Calculations on Cs2Hg6Te7 (P42nm) with r2SCAN+rVV10 yield a gravimetric O2 uptake in the first step of 2.0 %.

With r2SCAN+rVV10, we obtain for BiCoS3 (Pnma) a gravimetric O2 uptake in the first step of 6.6 %.

With r2SCAN+D4, we obtain for IrTe2 (P-3m1) a gravimetric O2 uptake in the first step of 21.5 %.

With r2SCAN+rVV10, we obtain for monoclinic S5 Sn2 Tl2 (C2/c, monoclinic) a gravimetric O2 uptake in the first step of 4.0 %.

Calculations on orthorhombic ordered CuNI0.5Cl0.5 (Pmn21, orthorhombic) with r2SCAN yield a gravimetric O2 uptake in the first step of 2.3 %.

Calculations on monoclinic As4 Ge2 Sr3 (C2/c, monoclinic) with r2SCAN+rVV10 yield a gravimetric O2 uptake in the first step of 10.2 %.

Calculations on tetragonal Er2 Ni1 Sb2 (P4/nmm, tetragonal) with r2SCAN yield a gravimetric O2 uptake in the first step of 5.0 %.

Calculations on rhombohedral In1 Li1 S2 (R-3m, rhombohedral) with r2SCAN yield a gravimetric O2 uptake in the first step of 13.8 %.

Calculations on CsAuAsSe3 (C2/m) with r2SCAN+rVV10 yield a gravimetric O2 uptake in the first step of 1.9 %.

With r2SCAN, we obtain for tetragonal Ho2 Ni1 Pt7 (P4/mmm, tetragonal) a gravimetric O2 uptake in the first step of 0.5 %.

With r2SCAN, we obtain for trigonal Cu2 P2 Th1 (P-3m1, trigonal) a gravimetric O2 uptake in the first step of 3.8 %.

With r2SCAN, we obtain for RbInS2 (I4/mcm) a gravimetric O2 uptake in the first step of 8.1 %.

Calculations on KAsTe2 (R-3m) with r2SCAN+rVV10 yield a gravimetric O2 uptake in the first step of 4.3 %.

With r2SCAN+D4, we obtain for cinnabar HgTe a gravimetric O2 uptake in the first step of 9.7 %.

Calculations on hexagonal As4 K4 Pb1 Ra2 (P63cm, hexagonal) with r2SCAN+rVV10 yield a gravimetric O2 uptake in the first step of 0.8 %.

With r2SCAN, we obtain for triclinic Cs1 Cu1 Se4 (P-1, triclinic) a gravimetric O2 uptake in the first step of 6.2 %.